Computed values

Within HSE06 + spin-orbit coupling, the Zn₀.₅₆₂₅Cd₀.₄₃₇₅S₀.₇₅Te₀.₂₅/Ge interface, coherently strained to (110)-oriented GaAs is found to have a hole barrier from the first layer into the second layer of -1.225 eV, a calculated energy gap of the first layer of 1.769 eV and a calculated energy gap of the second layer of 0.711 eV.
Within a dielectric-dependent hybrid + spin-orbit coupling, the PbZrO₃/PbSnO₃ interface, coherently strained to (001)-oriented PbSnO₃ is found to have a hole barrier from the first layer into the second layer of 0.291 eV, a calculated energy gap of the first layer of 3.475 eV and a calculated energy gap of the second layer of 3.003 eV.
β-Al0.5Ga1.5O3/β-AlIn0.5Ga0.5O3 on β-Al0.5Ga1.5O3(010) was studied in a dielectric-dependent hybrid + spin-orbit coupling (remark: this method failed a lab check: barrier for holes), where its hole barrier from the first layer into the second layer equals 0.125 eV.
K0.5Ag0.5Nb0.5Sb0.5O3/PbZrO3 on NdScO3(001) was studied in a dielectric-dependent hybrid + spin-orbit coupling, where its hole barrier from the first layer into the second layer equals -0.871 eV, its calculated energy gap of the first layer equals 4.033 eV and its calculated energy gap of the second layer equals 3.316 eV.